transition-state theory on ωB97M-V//r2SCAN+rVV10 predicts that the reaction N-H* + Hf(NEtMe)4 → N-Hf(NEtMe)3* + HNEtMe (Hf(NEtMe)4 = tetrakis(ethylmethylamido)hafnium) on NH2/H-terminated Si(100)-(2×1) (one of each per dimer, all NH2 on the same side of the dimer row) (1.18 nm² cell, gas at 10 Pa) (remark: not checked against measurements) has a log10 of the rate constant of desorption of the gaseous product in s⁻¹ (250 °C) of 12.9.

transition-state theory on optB88-vdW//r2SCAN+rVV10 predicts that the reaction O-H* + Ru(EtCp)2 → O-Ru(EtCp)* + EtCpH (Ru(EtCp)2 = bis(ethylcyclopentadienyl)ruthenium) at a full inhibitor layer of trimethoxy(propyl)silane (bound by Si(nPr)(OMe)3 + H* → SiC5H13O2* + CH4O; 2.8 per nm²), less one molecule per cell, on amorphous SiO2 with 4.1 OH per nm² (1.45 nm² cell, gas at 10 Pa) (remark: not checked against measurements; one patch of a glass that a learned potential made; the slab has a lower form; with estimated vibrations) has a log10 of the rate constant of desorption of the gaseous product in s⁻¹ (250 °C) of 7.1 and a log10 of the reaction probability per collision (250 °C) of -18.7.

transition-state theory on r2SCAN+rVV10 predicts that the reaction C7H18NO3Si* + H* → C7H19NO3Si at a full inhibitor layer of (3-aminopropyl)triethoxysilane (bound by APTES + H* → SiC7H18NO2* + C2H6O; 0.9 per nm²) on amorphous Al2O3 with 7.2 OH per nm² (1.11 nm² cell) (remark: this method missed its lab check on layers' densities and losses; one patch of a glass that a learned potential made; the slab has a lower form) has a log10 of the rate constant of desorption of the gaseous product in s⁻¹ (250 °C) of 1.6.

transition-state theory on r2SCAN+rVV10 predicts that the reaction C8H17S* → C8H16 + SH* at a full inhibitor layer of 1-octanethiol (bound by OctSH → C8H17S* + ½ H2; 5.7 per nm²) on pristine Ru(0001) (1.57 nm² cell) (remark: this method missed its lab check on layers' densities and losses; with estimated vibrations) has a log10 of the rate constant of desorption of the gaseous product in s⁻¹ (250 °C) of 7.0.

transition-state theory on r2SCAN+rVV10 gives the reaction C5H4N* + H2 → pyridine + H* at a full inhibitor layer of pyridine (bound by pyridine → C5H4N* + ½ H2; 4.2 per nm²) on pristine Pt(111) (1.67 nm² cell, gas at 10 Pa) (remark: this method missed its lab check on layers' densities and losses) a log10 of the rate constant of desorption of the gaseous product in s⁻¹ (250 °C) of 7.1 and a log10 of the reaction probability per collision (250 °C) of -5.7.

transition-state theory on r2SCAN+rVV10 gives the reaction C6H6N* + H2 → aniline + H* at a full inhibitor layer of aniline (bound by aniline → C6H6N* + ½ H2; 2.7 per nm²) on pristine W(110) (1.48 nm² cell, gas at 10 Pa) (remark: this method missed its lab check on layers' densities and losses) a log10 of the rate constant of desorption of the gaseous product in s⁻¹ (250 °C) of -4.9 and a log10 of the reaction probability per collision (250 °C) of -17.9.

transition-state theory on optB88-vdW//r2SCAN+rVV10 gives the reaction [C6H6N]* + Ru(PhEt)(Et-chd) → [C6H6N]Ru(PhEt)* + Et-chd (Ru(PhEt)(Et-chd) = (1-ethyl-1,4-cyclohexadiene)(ethylbenzene)ruthenium) at a full inhibitor layer of aniline (bound by aniline → C6H6N* + ½ H2; 4.5 per nm²), less one molecule per cell, on bare (100) face of TiN (1.78 nm² cell, gas at 10 Pa) (remark: not checked against measurements; with estimated vibrations) a log10 of the rate constant of desorption of the gaseous product in s⁻¹ (250 °C) of 10.9.

transition-state theory on r2SCAN+rVV10 predicts that the reaction O-H* + HfCl4 → O-HfCl3* + HCl at a full inhibitor layer of hexafluoroacetylacetone (enol) (bound by Hhfac + OH* → C5HO2F6* + H2O; 2.5 per nm²), less one molecule per cell, on amorphous HfO2 with 6.7 OH/nm² (1.19 nm² cell, gas at 10 Pa) (remark: not checked against measurements; one patch of a glass that a learned potential made; the reference layer relaxed to a lower form; with estimated vibrations) has a log10 of the rate constant of desorption of the gaseous product in s⁻¹ (250 °C) of 9.3 and a log10 of the reaction probability per collision (250 °C) of 0.0.

transition-state theory on optB88-vdW//r2SCAN+rVV10 gives the reaction Ge-H* + Si3H8 → Ge-SiH(SiH3)2* + H2 on dimerized (100) face of Si0.5Ge0.5 (2×1 reconstruction, every dimer atom singly H-terminated) (1.22 nm² cell, gas at 10 Pa) (remark: not checked against measurements; one random arrangement of the alloy) a log10 of the rate constant of desorption of the gaseous product in s⁻¹ (250 °C) of 12.2.

transition-state theory on r2SCAN+rVV10 gives the reaction MoO2Br* + H2 → MoHO2* + HBr on disordered RuO2 layer on Ru(0001), with 3.8 OH per nm² (a model of ruthenium's native oxide), carrying the product of O-H* + MoO2Br2 → O-MoO2Br* + HBr (1.57 nm² cell, gas at 10 Pa) (remark: not checked against measurements; one patch of a glass that a learned potential made) a log10 of the rate constant of desorption of the gaseous product in s⁻¹ (250 °C) of 12.1 and a log10 of the reaction probability per collision (250 °C) of -15.9.

transition-state theory on HSE06-D3(BJ)//r2SCAN+rVV10 predicts that the reaction Ge-H* + MoOCl4 → Ge-Cl* + MoHOCl3 on Ge(100)-(2×1):H with one H per dimer atom (1.28 nm² cell, gas at 10 Pa) (remark: not checked against measurements) has a log10 of the rate constant of desorption of the gaseous product in s⁻¹ (250 °C) of 13.0.

transition-state theory on r2SCAN+rVV10 predicts that the reaction Ru(C5H5)(C5H4)* + H2 → RuH(C5H4)* + CpH on wurtzite CoO(0001) with 5.7 bridging OH per nm² (a model of cobalt's native oxide), carrying the product of RuCp2 → C10H9Ru* + H* (by C-H scission, and then H2O leaves to the gas, taking the surface's OH with it) (1.40 nm² cell, gas at 10 Pa) (remark: not checked against measurements; the precursor's own reaction is doubtful) has a log10 of the rate constant of desorption of the gaseous product in s⁻¹ (250 °C) of 8.6 and a log10 of the reaction probability per collision (250 °C) of -24.0.

transition-state theory on r2SCAN+rVV10 gives the reaction [CH3O3S]* + Ru(tmm)(CO)3 → [CH3O3S]Ru(tmm)(CO)2* + CO (Ru(tmm)(CO)3 = tricarbonyl(trimethylenemethane)ruthenium) at a full inhibitor layer of methanesulfonic acid (bound by MeSO3H → CH3SO3* + ½ H2; 5.4 per nm²), less one molecule per cell, on pristine Cu(111) (1.48 nm² cell, gas at 10 Pa) (remark: not checked against measurements; the reference layer relaxed to a lower form; with estimated vibrations) a log10 of the rate constant of desorption of the gaseous product in s⁻¹ (250 °C) of 11.8 and a log10 of the reaction probability per collision (250 °C) of -17.1.

transition-state theory on rev-vdW-DF2//r2SCAN+rVV10 gives the reaction [O]* + Ru(tmm)(CO)3 → [O]Ru(tmm)(CO)2* + CO (Ru(tmm)(CO)3 = tricarbonyl(trimethylenemethane)ruthenium) at a full inhibitor layer of acetic acid (bound by AcOH → C2H3O* + O* + ½ H2; 3.9 per nm²), less one molecule per cell, on pristine Mo(110) (1.54 nm² cell, gas at 10 Pa) (remark: not checked against measurements; with estimated vibrations) a log10 of the rate constant of desorption of the gaseous product in s⁻¹ (250 °C) of -0.9.

transition-state theory on optB88-vdW//r2SCAN+rVV10 gives the reaction Mo(CO)2(NO)* + H2 → Mo(CO)(NO)(H2)* + CO on β-Si3N4(0001) with 6.0 OH and 6.0 NH per nm², carrying the product of O-H* + Mo(MeCp)(CO)2(NO) → O-Mo(CO)2(NO)* + MeCpH (1.50 nm² cell, gas at 10 Pa) (remark: not checked against measurements; the precursor's own reaction is doubtful; the slab has a lower form) a log10 of the rate constant of desorption of the gaseous product in s⁻¹ (250 °C) of 12.9.

transition-state theory on optB88-vdW//r2SCAN+rVV10 predicts that the reaction O-H* + Hf(OtBu)4 → O-Hf(OtBu)3* + tBuOH (Hf(OtBu)4 = tetrakis(tert-butoxo)hafnium) on amorphous InGaZnO4 with 6.9 OH per nm² (2.33 nm² cell, gas at 10 Pa) (remark: not checked against measurements; one patch of a glass that a learned potential made; the slab has a lower form) has a log10 of the rate constant of desorption of the gaseous product in s⁻¹ (250 °C) of 13.0.